At the ωB97M-V/C-PCM//B3LYP-D4 level, the aqueous cleavage of the B-O bond of B(OH)2-OSi(OH)3 (a cluster model of borosilicate glass) by HF with HCl (associative mechanism, 3 additional explicit waters, preformed etchant complex at 1 mol/L) (remark: this method missed its lab check) shows a ΔG‡(25 °C, largest rise from reactants or any earlier minimum) of 36.7 kJ mol⁻¹ and a common logarithm of the transition-state theory (TST) rate per bond per second with 1 molar pre-associated etchant at 25 °C of 6.4.